DFT results

compound; space group; method; density of states at the Fermi energy [per eV per atom]
scandium ruthenium telluride (Sc7Ru2Te2); Imm2, #44; r2SCAN meta-GGA; 0.54
ruthenium aluminum silicide (Ru2AlSi); P4/mmm, #123; r2SCAN meta-GGA; 0.41
Mg-Pd-Sn compound Mg2Pd9Sn; P4/mmm, #123; r2SCAN meta-GGA; 0.88
Sr2Pt3AgAs4; P-4m2; r2SCAN meta-GGA; 0.27